DFT results

Q: What does r²SCAN give for ZnCd2TeO6 [No. 14]?
A: The atomic volume is 11.6 Å³/atom.